Calculations on an ultrathin sheet of TiHfSe₂Te₂ with GGA-PBE yield a density of states within about 0.2 eV of the Fermi level of 0.260 states/eV per atom.
With GGA-PBEsol, we obtain for Ti₂HfCN₂ (space group P3m1, trigonal) (keeping the HfZr₂CN₂ lattice) a density of states within about 0.2 eV of the Fermi level of 0.429 states/eV per atom, a Drude plasma energy (mean over directions) of 4.688 eV, a Drude plasma energy (in the basal plane) of 4.998 eV, a Drude plasma energy (along c) of 3.998 eV, a resistivity times mean free path, ρλ (mean over directions) of 11.39 10⁻¹⁶ Ω m² and a resistivity times mean free path, ρλ (in the basal plane) of 10.01 10⁻¹⁶ Ω m².